Calculated properties

* unsupported 6-cation-layer Hf0.5Zr0.5O2 (101) slab cleaved from the tetragonal P42/nmc phase, indexed on a 3.6 × 3.6 × 5.2 Å cell, Hf and Zr in alternate planes, bare, doped with 1 Si for Hf per 45 Å² cell, dopants in the second cation layer: r2SCAN+rVV10 (remark: not checked against measurements) energy of solution of silicon from α-cristobalite, releasing monoclinic HfO2 0.685 eV per Si, doping-induced shift of the dopant-side vacuum level relative to the far-side vacuum level 0.18 eV